{"compound": "MgYAgAu", "space_group": "I4/mmm, #139", "method": "GGA-PBEsol", "DOS near EF (about ±0.4 eV) [states/eV per atom]": 0.563, "maximum phonon frequency at Γ (simulation cell) [cm^-1]": 228.8, "mixing energy relative to MgYAu₂ and MgYAg₂ in the P4/mmm structure [meV/atom]": -9.740}
{"compound": "Hf₂SiAsTe₂", "space_group": "P-4m2, #115", "method": "DFT-LDA", "DOS near EF (about ±0.4 eV) [states/eV per atom]": 0.248}
{"compound": "ordered Hf₀.₇₅Zr₀.₂₅Pb₂", "space_group": "Cm, #8", "method": "vdW-DF-cx", "DOS near EF (about ±0.4 eV) [states/eV per atom]": 0.462}
{"compound": "HfNbTa₂Ge₂", "space_group": "Cmcm, #63", "system": "at p = 5 GPa", "method": "HSE06 hybrid DFT", "DOS near EF (about ±0.4 eV) [states/eV per atom]": 0.309}
{"compound": "In₄Ga₃N₃As₄", "space_group": "R3m, #160", "method": "r2SCAN meta-GGA", "DOS near EF (about ±0.4 eV) [states/eV per atom]": 0.081}
{"compound": "ordered Hf₀.₇₅Ti₀.₂₅Se₁.₂₅Te₀.₇₅", "space_group": "P3m1, #156", "method": "LAK", "DOS near EF (about ±0.4 eV) [states/eV per atom]": 0.252}
{"compound": "Fe₂AlGe", "space_group": "P4/mmm, #123", "method": "optB86b-vdW", "DOS near EF (about ±0.4 eV) [states/eV per atom]": 0.926, "spin polarization ratio near the Fermi energy [%]": -7.45, "maximum spin magnetic moment on a single atom [μ_B]": 0.070, "mixing energy relative to FeAl and FeGe in the Pm-3m structure [meV/atom]": -55.27}
{"compound": "FePt₂Mn", "space_group": "C2/m, #12", "method": "HISS", "remark": "doubtful: the cell isn't fully relaxed", "DOS near EF (about ±0.4 eV) [states/eV per atom]": 0.225, "spin polarization ratio near the Fermi energy [%]": -16.92, "maximum spin magnetic moment on a single atom [μ_B]": 4.436}
{"compound": "Ta2GaB", "space_group": "Cm", "method": "HISS", "DOS near EF (about ±0.4 eV) [states/eV per atom]": 0.242}
{"compound": "Hg4Bi7Sb", "space_group": "P3m1", "method": "mBEEF", "DOS near EF (about ±0.4 eV) [states/eV per atom]": 0.327, "mixing energy relative to HgSb₂ and HgBi₂ in the P-3m1 structure [meV/atom]": 0.710}
{"compound": "B₃Al₃P₂Sb₄", "space_group": "P3m1, #156", "method": "LAK", "DOS near EF (about ±0.4 eV) [states/eV per atom]": 0.291}
{"compound": "Zr₄In", "space_group": "I4/m, #87", "method": "DFT-LDA", "DOS near EF (about ±0.4 eV) [states/eV per atom]": 1.175}
{"compound": "SnSi₄Ge", "space_group": "Cm, #8", "method": "DFT-LDA", "DOS near EF (about ±0.4 eV) [states/eV per atom]": 0.134}
{"compound": "HfPdCuIn", "space_group": "Imm2, #44", "method": "r2SCAN meta-GGA", "DOS near EF (about ±0.4 eV) [states/eV per atom]": 0.377}
{"compound": "ordered MgZn₀.₂₅Cd₀.₇₅Ga", "space_group": "P-43m, #215", "method": "HSEsol", "DOS near EF (about ±0.4 eV) [states/eV per atom]": 0.308}
{"compound": "Ti₃VRh₂Pt₂", "space_group": "Fmmm, #69", "method": "GAM", "remark": "not the ground state; doubtful", "DOS near EF (about ±0.4 eV) [states/eV per atom]": 1.189, "mixing energy relative to V₂RhPt and Ti₂RhPt in the P4/mmm structure [meV/atom]": 16.51}
{"compound": "Mg6La4AgAu", "space_group": "Fmm2", "method": "r2SCAN meta-GGA", "DOS near EF (about ±0.4 eV) [states/eV per atom]": 0.794}
{"compound": "Sc₃SiSe₂", "space_group": "Immm, #71", "method": "WC", "DOS near EF (about ±0.4 eV) [states/eV per atom]": 0.377}
{"compound": "ordered CaZn₀.₇₅Cd₀.₂₅Si", "space_group": "Imm2, #44", "method": "r2SCAN meta-GGA", "DOS near EF (about ±0.4 eV) [states/eV per atom]": 0.232, "maximum phonon frequency at Γ (simulation cell) [cm^-1]": 345.2}
{"compound": "CaFeCoSiP", "space_group": "Imm2, #44", "method": "HSE06 hybrid DFT", "DOS near EF (about ±0.4 eV) [states/eV per atom]": 0.244, "maximum phonon frequency at Γ (simulation cell) [cm^-1]": 421.7, "mixing energy relative to CaCo₂SiP and CaFe₂SiP in the I4mm structure [meV/atom]": -34.35}
{"compound": "HfMoZrCN₂", "space_group": "Cmcm, #63", "system": "at p = 16 GPa", "method": "optB88-vdW", "DOS near EF (about ±0.4 eV) [states/eV per atom]": 0.515}
{"compound": "Ti₂ZnN", "space_group": "Cmcm, #63", "method": "DFT-LDA", "DOS near EF (about ±0.4 eV) [states/eV per atom]": 0.565}
{"compound": "ordered WIn₀.₅Ga₀.₅O₄", "space_group": "Imm2, #44", "system": "at p = 3 GPa", "method": "LAK", "DOS near EF (about ±0.4 eV) [states/eV per atom]": 0.439}
{"compound": "ordered SrIrZn₀.₅Cd₁.₅", "space_group": "Pm, #6", "method": "r2SCAN+rVV10", "DOS near EF (about ±0.4 eV) [states/eV per atom]": 0.466, "mixing energy relative to SrIrZn₂ and SrIrCd₂ in the R3m structure [meV/atom]": 0.149}
{"compound": "MnCoNi₄", "space_group": "Pmm2, #25", "method": "r2SCAN meta-GGA", "DOS near EF (about ±0.4 eV) [states/eV per atom]": 0.835, "spin polarization ratio near the Fermi energy [%]": -63.77, "maximum phonon frequency at Γ (simulation cell) [cm^-1]": 357.1, "maximum spin magnetic moment on a single atom [μ_B]": 3.656}
{"compound": "ordered TiTaSi₀.₂₅Ge₀.₇₅", "space_group": "Amm2, #38", "system": "-1.2% equibiaxial strain in (100)", "method": "GGA-PBEsol", "DOS near EF (about ±0.4 eV) [states/eV per atom]": 0.599, "E_strained − E_unstrained [meV/atom]": 5.936, "average in-plane stress (tensile positive) [GPa]": -4.902}
{"compound": "Zr₂NbVW₂", "space_group": "C2/m, #12", "method": "HSE06 hybrid DFT", "DOS near EF (about ±0.4 eV) [states/eV per atom]": 0.947, "maximum phonon frequency at Γ (simulation cell) [cm^-1]": 300.4, "mixing energy relative to ZrNbW and ZrVW in the Imma structure [meV/atom]": 4.709}
{"compound": "WP", "space_group": "P-6m2, #187", "method": "TPSS", "DOS near EF (about ±0.4 eV) [states/eV per atom]": 0.397}
{"compound": "Ti₂VC₂Si", "space_group": "P-6m2, #187", "method": "r2SCAN+D3(BJ)-ATM", "DOS near EF (about ±0.4 eV) [states/eV per atom]": 0.395}
{"compound": "V₃Pd₆Zn₂Cd", "space_group": "Cmmm, #65", "method": "HSE06 hybrid DFT", "DOS near EF (about ±0.4 eV) [states/eV per atom]": 0.459, "mixing energy relative to VPd₂Zn and VPd₂Cd in the P4/mmm structure [meV/atom]": 12.77}
{"compound": "ordered Ba₂.₅Ca₁.₅Cd", "space_group": "P1, #1", "method": "r2SCAN meta-GGA", "DOS near EF (about ±0.4 eV) [states/eV per atom]": 1.150, "maximum phonon frequency at Γ (simulation cell) [cm^-1]": 124.9, "mixing energy relative to Ca₄Cd and Ba₄Cd in the I4/m structure [meV/atom]": 30.26}
{"compound": "Ti4Bi2Sb5As", "space_group": "Amm2", "system": "+1.2% biaxial strain in the (010) plane", "method": "DFT-LDA", "DOS near EF (about ±0.4 eV) [states/eV per atom]": 0.490, "E_strained − E_unstrained [meV/atom]": 3.700, "average in-plane stress (tensile positive) [GPa]": 2.268}